formula & symmetry & case & method & remark & result \\
\hline
AgCu2I4 & I-4 & neutral V_{Cu} defect (site 2 of 2), 35-atom simulation cell & HSE06 hybrid DFT & - & density of states within about 0.4 eV of the Fermi level 0.705 states/eV per atom \\
MoSi2-type Cr2Al & - & Na_{Cr} defect, 1 of 18 replaced & DFT (PBEsol) & - & density of states within about 0.4 eV of the Fermi level 0.769 states/eV per atom \\
Pt2Ni12Si7 & P-6 & Co_{Ni} defect (site 4 of 4), 4.17% Co doping & r2SCAN meta-GGA & - & density of states within about 0.4 eV of the Fermi level 0.419 states/eV per atom; spin polarisation near the Fermi level -3.45 %; net spin moment of the cell 1.059 μB; largest spin moment on one atom 1.174 μB \\
Sc2PtPd & Fm-3m & neutral Pd_{Sc} defect, 32-atom simulation cell & HSE06 hybrid DFT & - & density of states within about 0.4 eV of the Fermi level 0.464 states/eV per atom \\
W2B & I4/mcm & Y_{W} defect, 1 of 16 replaced & AM05 & - & density of states within about 0.4 eV of the Fermi level 0.506 states/eV per atom \\
Ag6SnSb & P4/mmm & - & HSE06 hybrid DFT & doubtful & density of states within about 0.4 eV of the Fermi level 0.238 states/eV per atom \\
ZrPdIn5 & P4/mmm & - & DFT (PBEsol) & - & density of states within about 0.4 eV of the Fermi level 0.473 states/eV per atom \\
MoRu6Co3 & P3m1 & Au_{Ru} defect (site 4 of 6), 16.7% Au doping & rVV10 & - & density of states within about 0.4 eV of the Fermi level 1.094 states/eV per atom; spin polarisation near the Fermi level -6.81 %; net spin moment of the cell 3.457 μB; largest spin moment on one atom 1.356 μB \\
rutile VO2 & - & - & r2SCAN+rVV10 & - & density of states within about 0.4 eV of the Fermi level 0.459 states/eV per atom; spin polarisation near the Fermi level 99.54 %; largest spin moment on one atom 0.953 μB \\
Sc2Zn3Si & Fmmm & neutral Zn vacancy (site 2 of 2), 36-atom cell & rev-vdW-DF2 & - & density of states within about 0.4 eV of the Fermi level 0.554 states/eV per atom \\
Sr2Rh4Sn3Bi & P-4m2 & - & optB88-vdW & - & density of states within about 0.4 eV of the Fermi level 0.609 states/eV per atom \\
Ta3Mo2 & I4/mmm & vanadium on the Mo site, 1 of 10 replaced & r2SCAN meta-GGA & - & density of states within about 0.4 eV of the Fermi level 0.913 states/eV per atom \\